compound; case; theory; remark; result
amorphous mixed oxide of indium, gallium and zinc in the atomic proportions 2:1:1; "Zn atom (bonded to 4 O; 3.72 Å from the defect) at an O vacancy (charge 0; the missing O was bonded to 3 In and 1 Zn; nearest metals Zn at 1.7 Å, In at 1.8 Å, In at 2.2 Å, In at 2.6 Å and Zn at 3.5 Å)"; HSE06 on r²SCAN geometries; "such values missed their lab check; a learned potential made the glass"; zinc-67 quadrupolar coupling C_Q -6.7 MHz
amorphous InGaZnO₄ quenched at 3 K/ps; Zn atom (bonded to 4 O at 1.89 to 2.06 Å), defect-free, quenched sample 1; r²SCAN with semicore states; "such values missed their lab check; a learned potential made the glass"; zinc-67 quadrupolar coupling C_Q -24.3 MHz
amorphous In-Ga-Zn oxide (In:Ga:Zn = 1:1:2); "Zn atom (bonded to 4 O; 2.36 Å from the defect) at interstitial H (charge +1; as a hydroxyl; nearest metals Ga at 2.3 Å, Zn at 2.4 Å, Zn at 2.5 Å, Zn at 2.6 Å and In at 3.1 Å)"; HSE06 on r²SCAN geometries; "such values missed their lab check; a learned potential made the glass"; zinc-67 quadrupolar coupling C_Q -17.3 MHz
amorphous gallium-zinc oxide (1:2 Ga:Zn); "Zn atom (bonded to 5 O; to 4 O without the defect; 2.52 Å from the defect) at interstitial H (charge +1; as a hydroxyl; nearest metals Ga at 2.4 Å, Zn at 2.5 Å, Zn at 2.5 Å, Zn at 2.6 Å and Zn at 2.8 Å)"; r2SCAN meta-GGA; "such values missed their lab check; a learned potential made the glass; includes a lasting rearrangement of the glass"; "zinc-67 quadrupolar coupling C_Q -16.5 MHz; electric field gradient asymmetry parameter 0.27"
amorphous indium-zinc oxide (2:1 In:Zn); "Zn atom (bonded to 4 O; 3.96 Å from the defect) at an O vacancy (charge +2; the missing O was bonded to 1 In and 3 Zn; nearest metals Zn at 2.0 Å, Zn at 2.0 Å, Zn at 2.3 Å, In at 2.7 Å and In at 3.3 Å)"; LAK on r²SCAN geometries; "such values missed their lab check; a learned potential made the glass"; zinc-67 quadrupolar coupling C_Q -22.5 MHz
amorphous In-Ga-Zn oxide (In:Ga:Zn = 2:1:2); "Zn atom (bonded to 4 O; 3.19 Å from the defect) at an O vacancy (charge +2; the missing O was bonded to 1 Ga and 3 Zn; nearest metals Ga at 2.1 Å, Zn at 2.2 Å, Zn at 2.3 Å, Zn at 2.7 Å and Zn at 3.2 Å)"; LAK on r²SCAN geometries; "such values missed their lab check; a learned potential made the glass; includes a lasting rearrangement of the glass"; zinc-67 quadrupolar coupling C_Q 25.4 MHz
amorphous indium-zinc oxide (1:3 In:Zn); "Zn atom (bonded to 4 O; 3.56 Å from the defect) at an O vacancy (charge +2; the missing O was bonded to 1 In and 3 Zn; nearest metals Zn at 1.9 Å, In at 2.6 Å, Zn at 2.7 Å, Zn at 2.7 Å and Zn at 3.1 Å)"; HSE06 on r²SCAN geometries; "such values missed their lab check; a learned potential made the glass"; zinc-67 quadrupolar coupling C_Q 14.0 MHz
amorphous In-Ga-Zn oxide (In:Ga:Zn = 2:1:3); Zn atom (bonded to 4 O at 1.92 to 1.98 Å), defect-free, quenched sample 2; r2SCAN meta-GGA; "such values missed their lab check; a learned potential made the glass"; "zinc-67 quadrupolar coupling C_Q -11.4 MHz; electric field gradient asymmetry parameter 0.62"
amorphous mixed oxide of indium, gallium and zinc in the atomic proportions 3:1:2; "Zn atom (bonded to 4 O; 3.86 Å from the defect) at an O vacancy (charge +2; the missing O was bonded to 1 In, 1 Ga and 2 Zn; nearest metals Ga at 1.9 Å, In at 2.4 Å, Zn at 2.4 Å, Zn at 2.9 Å and Zn at 3.0 Å)"; LAK on r²SCAN geometries; "such values missed their lab check; a learned potential made the glass; includes a lasting rearrangement of the glass; the sign means little, as η is near 1"; zinc-67 quadrupolar coupling C_Q -21.7 MHz
amorphous In-Zn oxide (In:Zn = 1:5); "Zn atom (bonded to 4 O; 3.59 Å from the defect) at an O vacancy holding one H (charge -1; as H on metal; the missing O was bonded to 4 Zn; nearest metals Zn at 1.8 Å, Zn at 1.9 Å, Zn at 2.2 Å, Zn at 2.8 Å and Zn at 3.4 Å)"; r2SCAN meta-GGA; "such values missed their lab check; a learned potential made the glass; it may ionize in a larger cell; metals trap two of the electrons, and in HSE06 such forms are almost never as stable as charge +1"; "zinc-67 quadrupolar coupling C_Q -15.6 MHz; electric field gradient asymmetry parameter 0.82"
amorphous Ga-Zn oxide (Ga:Zn = 1:5); Zn atom (bonded to 4 O at 1.93 to 2.08 Å), defect-free, quenched sample 2; r²SCAN with semicore states; "such values missed their lab check; a learned potential made the glass"; zinc-67 quadrupolar coupling C_Q 19.1 MHz
amorphous mixed oxide of indium, gallium and zinc in the atomic proportions 5:1:3; Zn atom (bonded to 4 O at 1.94 to 2.01 Å), defect-free, quenched sample 4; r²SCAN with semicore states; "such values missed their lab check; a learned potential made the glass"; zinc-67 quadrupolar coupling C_Q 16.2 MHz
amorphous mixed oxide of indium, gallium and zinc in the atomic proportions 1:3:6; "Zn atom (bonded to 3 O; 2.79 Å from the defect) at interstitial H (charge +1; as a hydroxyl; nearest metals Ga at 2.4 Å, Zn at 2.6 Å, Zn at 2.7 Å, Zn at 2.8 Å and Ga at 3.2 Å)"; r2SCAN meta-GGA; "such values missed their lab check; a learned potential made the glass"; "zinc-67 quadrupolar coupling C_Q 52.7 MHz; electric field gradient asymmetry parameter 0.53"
amorphous mixed oxide of indium, gallium and zinc in the atomic proportions 1:1:4; "Zn atom (bonded to 4 O; to 5 O without the defect; 3.51 Å from the defect) at an O vacancy (charge +2; the missing O was bonded to 1 In, 1 Ga and 1 Zn; nearest metals In at 2.3 Å, Zn at 2.5 Å, Ga at 2.7 Å, In at 3.4 Å and In at 3.5 Å)"; LAK on r²SCAN geometries; "such values missed their lab check; a learned potential made the glass"; zinc-67 quadrupolar coupling C_Q 10.0 MHz
amorphous mixed oxide of indium, gallium and zinc in the atomic proportions 4:2:3; "Zn atom (bonded to 5 O; to 4 O without the defect; 2.46 Å from the defect) at interstitial H (charge -1; as a hydroxyl; nearest metals Ga at 2.3 Å, Zn at 2.5 Å, Zn at 2.5 Å, Zn at 2.5 Å and Ga at 2.6 Å)"; LAK on r²SCAN geometries; "such values missed their lab check; a learned potential made the glass; it may ionize in a larger cell; metals trap two of the electrons, and in HSE06 such forms are almost never as stable as charge +1"; zinc-67 quadrupolar coupling C_Q -14.7 MHz
amorphous mixed oxide of indium, gallium and zinc in the atomic proportions 5:1:6; "Zn atom (bonded to 5 O; to 4 O without the defect; 2.45 Å from the defect) at interstitial H (charge -1; as a hydroxyl; nearest metals Zn at 2.4 Å, Zn at 2.5 Å, Zn at 2.5 Å, Ga at 2.7 Å and In at 2.8 Å)"; r2SCAN meta-GGA; "such values missed their lab check; a learned potential made the glass; it may ionize in a larger cell; metals trap two of the electrons, and in HSE06 such forms are almost never as stable as charge +1; includes a lasting rearrangement of the glass"; "zinc-67 quadrupolar coupling C_Q 6.2 MHz; electric field gradient asymmetry parameter 0.50"